Calculated properties

| compound | space group | system | method | remark | result |
|---|---|---|---|---|---|
| Pt2GeSi | Pmma | (100) surface, 5.0 Å film | RPBE | - | N(E) within ~0.2 eV of E_F 0.167 states/eV per atom |
| L21 VCo2Sn | - | (110) slab, film thickness 4.3 Å | RPBE | doubtful | N(E) within ~0.2 eV of E_F 1.044 states/eV per atom; spin polarization ratio near the Fermi energy 8.22 %; highest spin magnetic moment among all atomic sites 0.746 Bohr magnetons |
| Mn (elemental manganese) | #225 | (110) slab, film thickness 12.4 Å | GGA-PBEsol | doubtful | N(E) within ~0.2 eV of E_F 1.507 states/eV per atom |
| HfZr2N3 | #164 | - | GGA-PBEsol | - | N(E) within ~0.2 eV of E_F 0.304 states/eV per atom |
| rock-salt yttrium monobismuthide | - | (110) slab, film thickness 13.2 Å | GGA-PBEsol | - | N(E) within ~0.2 eV of E_F 0.271 states/eV per atom |
| hcp K | P63/mmc | (0001) surface, 7.8 Å film | PBE+D3(BJ) | - | N(E) within ~0.2 eV of E_F 0.766 states/eV per atom |
| Zr4TaC5 | #139 | - | GGA-PBEsol | - | N(E) within ~0.2 eV of E_F 0.203 states/eV per atom; isotropic shear modulus μ (Hill approximation) 188.2 GPa; VRH Young's modulus 453.9 GPa; elastic modulus C11 497.8 GPa; elastic modulus C12 161.0 GPa; elastic modulus C13 111.2 GPa |
| Cu3Al4 | #12 | (100) slab, film thickness 13.0 Å | r²SCAN | - | N(E) within ~0.2 eV of E_F 0.324 states/eV per atom |
| CoI2 (cobaltous iodide) | #164 | sheet, 4-layer | LDA | - | N(E) within ~0.2 eV of E_F 0.891 states/eV per atom; spin polarization ratio near the Fermi energy 88.30 %; highest spin magnetic moment among all atomic sites 0.844 Bohr magnetons |
| MoGeO4 | #65 | (010) slab, film thickness 6.7 Å | GGA-PBE | not the ground state | N(E) within ~0.2 eV of E_F 0.377 states/eV per atom; spin polarization ratio near the Fermi energy 52.28 %; highest spin magnetic moment among all atomic sites 1.324 Bohr magnetons |
| δ′-niobium(III) nitride | - | - | LDA+SOC | - | N(E) within ~0.2 eV of E_F 0.209 states/eV per atom; average band velocity magnitude at E_F 4.526 10⁵ m/s |
| Pt5NiSi3 | #38 | (010) slab, film thickness 16.9 Å | GGA-PBEsol | - | N(E) within ~0.2 eV of E_F 0.244 states/eV per atom |
| VS (vanadium(II) sulfide) | #62 | (001) slab, film thickness 5.7 Å | GGA-PBE | - | N(E) within ~0.2 eV of E_F 0.872 states/eV per atom |
| YCu | Pm-3m | (110) surface, 14.8 Å film | GGA-PBE | - | N(E) within ~0.2 eV of E_F 0.764 states/eV per atom |
| Co2Al5 | #12 | (100) slab, film thickness 4.2 Å | optB88-vdW | - | N(E) within ~0.2 eV of E_F 0.711 states/eV per atom |
| NiCuAl3 | #156 | - | LDA | - | N(E) within ~0.2 eV of E_F 0.197 states/eV per atom |